Computed values

r2SCAN predicts that SrSc5Al3 (P63/mcm) has a bulk modulus B0 of 60 GPa.

r2SCAN+rVV10 gives Br₅KRb₄ (Immm) a hole effective mass along a of 3.3 m0, an effective mass of holes in the b direction of 3.4 m0 and a hole effective mass along c of 4.0 m0.

r2SCAN gives HPbRh₃ (Pm-3m) a minimum rhodium–hydrogen bond distance d_min of 2.01 Å and a minimum rhodium–lead bond distance d_min of 2.85 Å.

r2SCAN+U+rVV10 predicts that F₅MoN₂ (Immm) has a total magnetic moment per atom of 0.0 Bohr magnetons per atom.

r2SCAN gives BaO₅RuSr₂ (Immm) a shear elastic modulus of 59.0 GPa, a Young's modulus of elasticity of 152 GPa, a ν of 0.29, a density of 5.99 g/cm³, a bulk modulus −V(∂P/∂V) of 117 GPa and a universal anisotropic index of 0.96.

r2SCAN predicts that Al₂Cu₅Sc (P4/mmm) has a Sc 3d electron count per atom (filled states) of 2.1, an occupied Sc 3d band center relative to the Fermi level of -2.42 eV, a Cu 3d electron count per atom (filled states) of 9.7, an occupied Cu 3d band center relative to the Fermi level of -3.47 eV, an Al 3p electron count per atom (filled states) of 2.9 and an occupied Al 3p band center relative to the Fermi level of -3.36 eV.

r2SCAN gives IrRh₂Sn₄ (C2/m) (remark: metallic, and in good metals electrons carry most of the heat) a ratio of bulk to shear moduli (K/G) of 3.04, a speed of longitudinal sound waves of 3.81 km s⁻¹, a transverse sound velocity of 1.82 km s⁻¹, a Debye velocity of 2.05 km s⁻¹, a Debye temperature of 221 K and a minimum lattice thermal conductivity of 0.54 W/m·K.

r2SCAN+rVV10 shifted to the HSE06 gap gives K₂P₂Sn (Ibam) an index of refraction along a at a wavelength of 589 nm of 2.52, a n (E ∥ b, λ = 589 nm) of 2.55 and a nc(589 nm) of 2.89.

r2SCAN shifted to the HSE06 gap predicts that K3Ho2ScO6 (C2/m) (remark: 4f levels left out) has a direct absorption onset at α = 1 μm⁻¹ of 5.79 eV, a calculated absorption onset energy minus bandgap of 0.31 eV, a direct absorption onset at α = 10 μm⁻¹ of 5.94 eV, an α_dir(589 nm) of 0.00 per μm and an ideal solar cell efficiency for a 0.5 μm thick absorber with direct absorption only of 0.0 %.

r2SCAN gives Ca₂SnZn₂ (Immm) an imaginary part of the dielectric constant due to interband transitions at 0.5 eV of 12, an imaginary part of the dielectric constant due to interband transitions at 0.75 eV of 13, an imaginary part of the dielectric constant due to interband transitions at 1 eV of 24, an imaginary part of the dielectric constant due to interband transitions at 1.25 eV of 35, an imaginary part of the dielectric constant due to interband transitions at 1.5 eV of 35 and an imaginary part of the dielectric constant due to interband transitions at 2 eV of 19.

HSE06 gives GeIn₄S₃ (I4/mmm) a calculated energy gap of 0.0 eV.

r2SCAN+rVV10 predicts that CuInSe₂TeZr (Cmcm) has a Cu 3d electron count per atom (filled states) of 9.7, an occupied Cu 3d band center relative to the Fermi level of -3.17 eV, an In 5s electron count per atom (filled states) of 1.8, an occupied In 5s band center relative to the Fermi level of -3.93 eV, an In 5p electron count per atom (filled states) of 1.1 and a Zr 4d electron count per atom (filled states) of 2.8.